- HfPdCuSi2 [I-4m2]: MACE-MPA-0 (machine-learned potential) bulk modulus K 165 GPa